Simulation summary

Fe2Pd3Pt3 [Fmmm] was studied in DFT (LDA) (remark: not the ground state), where its MAE per unit volume (positive for easy-axis anisotropy) equals -3.424 MJ/m³, its orbital magnetic moment μL of the most magnetic species equals 0.084 Bohr magnetons, its FePd3–FePt3 mixing energy (Pm-3m endmembers as reference) equals -12.97 meV/atom, its Hill-averaged Poisson ratio equals 0.330, its longitudinal sound speed in the polycrystalline material equals 4.951 km s⁻¹ and its polycrystalline transverse sound velocity equals 2.494 km s⁻¹.